With DFT-r2SCAN, we obtain for tetragonal VMn5Ga2 (space group I4/mmm, tetragonal) a magnetic moment per atom of 1.00 μB/atom.
With DFT-r2SCAN, we obtain for orthorhombic YAu7Al5 (space group Imm2, orthorhombic) an incompressibility of 111 GPa.
Calculations on Y3Sc2Cu3 (space group Immm) with DFT-r2SCAN yield an incompressibility of 68 GPa.
With DFT-r2SCAN, we obtain for monoclinic Ca3Cu3(AsO4)4 (space group P21/c, monoclinic) a distance to the convex hull of 7 meV/atom, a cohesive energy of 4.68 eV/atom and a crystallographic density D_x of 4.19 g/cm3.
With DFT-HSE06, we obtain for Ca4Hf4O11 (space group Pm) a theoretical bandgap energy of 1.52 eV.
Calculations on orthorhombic AgCrF4 (space group Pmna, orthorhombic) with DFT-HSE06 yield a theoretical minimum direct energy gap of 4.44 eV.
Calculations on cubic CuS (space group F-43m, cubic) with DFT-r2SCAN yield a Cu 3d projected DOS at the Fermi level (states/eV per Cu atom) of 0.63 and a S 3p projected DOS at the Fermi level (states/eV per S atom) of 0.94.
With DFT-r2SCAN, we obtain for hexagonal Hf3Pd2AuAl3 (space group P-62m, hexagonal) a rigidity modulus of 54.1 GPa, an elastic modulus of 145 GPa, a negative ratio of transverse to axial strain of 0.34, a crystallographic density D_x of 10.7 g/cm3, a bulk modulus B of 152 GPa and an A^U of 2.1.
With DFT-r2SCAN, we obtain for cubic MgRuRhSn (space group F-43m, cubic) an average volume of magnesium atoms by Bader partitioning of 5.0 Å3, an average volume of ruthenium atoms by Bader partitioning of 20.2 Å3, an average volume of rhodium atoms by Bader partitioning of 20.1 Å3 and an average volume of tin atoms by Bader partitioning of 16.4 Å3.
Calculations on the 237Np Mössbauer spectrum of Rb2BaNpTe4 (space group P2/m) with r2SCAN+rVV10 yield a Np IS vs. NpAl2 of 6 mm/s.
With DFT-r2SCAN, we obtain for orthorhombic Ag2CuHF6 (space group Pmn21, orthorhombic) an effective mass of electrons of 3.60 m₀.
Calculations on monoclinic K2IrO4 (space group C2/m, monoclinic) with DFT-r2SCAN yield an effective electron mass in the b direction of 2.1 m₀, an electron effective mass in a direction tilted 5 degrees from the c axis of 5.5 m₀ and an electron effective mass m* along a direction tilted 5° from the reciprocal axis a* of 46 m₀.
Calculations on hexagonal Ba2PdAuBi2 (space group P-6m2, hexagonal) with r2SCAN+rVV10 yield a Bi 6s electron count per atom (filled states) of 1.8, an occupied Bi 6s band centre relative to E_F of -10.59 eV, a Bi 6p electron count per atom (filled states) of 4.2 and an occupied Bi 6p band centre relative to E_F of -1.90 eV.
With r2SCAN+rVV10, we obtain for orthorhombic SrAu2GeSe4 (space group I222, orthorhombic) a volume of 26.4 Å^3/atom.
With DFT-r2SCAN, we obtain for monoclinic Ca3Ir2As4 (space group C2/m, monoclinic) a formation energy from the elements of -0.88 eV/atom.
With DFT-r2SCAN, we obtain for hexagonal Cu2HfGa (space group P63/mmc, hexagonal) an imaginary part of the interband dielectric function at 0.5 eV of 15, an imaginary part of the interband dielectric function at 0.75 eV of 17, an imaginary part of the interband dielectric function at 1 eV of 16, an imaginary part of the interband dielectric function at 1.25 eV of 19, an imaginary part of the interband dielectric function at 1.5 eV of 22 and an imaginary part of the interband dielectric function at 2 eV of 22.
Calculations on tetragonal WFeCo2 (space group P4/mmm, tetragonal) with DFT-r2SCAN yield a principal component of the electric field gradient at the tungsten site of 1.61 ×10²¹ V/m², an asymmetry parameter η of the W EFG tensor of 0.00, a principal component of the electric field gradient at the iron site of 2.83 ×10²¹ V/m², an asymmetry parameter η of the Fe EFG tensor of 0.00, a principal component of the electric field gradient at the cobalt site of 0.62 ×10²¹ V/m² and an asymmetry parameter η of the Co EFG tensor of 0.43.
With DFT-r2SCAN, we obtain for triclinic Rb2Li2GeO4 (space group P-1, triclinic) a bulk modulus divided by modulus of rigidity of 2.00, a longitudinal sound velocity v_L of 4.49 km/s, a transverse wave speed c_T of 2.46 km/s, an average elastic wave velocity v_m of 2.74 km/s, a T_Debye of 332 K and a κ_L,min of 0.86 W m-1 K-1.
Calculations on BiMg2VO6 (space group Cmcm) with GW (G0W0 from r2SCAN) yield a theoretical bandgap energy of 5.40 eV.
With r2SCAN+U, we obtain for rhombohedral Fe3Cr2P6TeO24 (space group R3, rhombohedral) a Cr-site μ_spin magnitude (incl. SOC) of 2.48 μB.
Calculations on orthorhombic SrGdCuSe2S (space group Cmcm, orthorhombic) with DFT-r2SCAN yield a m_e*[100] of 0.34 m₀, an effective electron mass in the b direction of 0.80 m₀ and an effective electron mass in the c direction of 1.6 m₀.
With DFT-r2SCAN, we obtain for PdCu4Ga (space group P-3m1) an imaginary part of the interband dielectric function at 3 eV of 6.8 and an imaginary part of the interband dielectric function at 5 eV of 7.1.
Calculations on cubic LiCr5Te8 (space group F-43m, cubic) with r2SCAN+rVV10 yield a magnetic moment per atom of 1.07 μB/atom.
Calculations on trigonal SrYbZn2O2S2 (space group P3m1, trigonal) with DFT-r2SCAN yield a dip position in the reflection spectrum of 520 nm and a reflectivity at the dip of 11 %.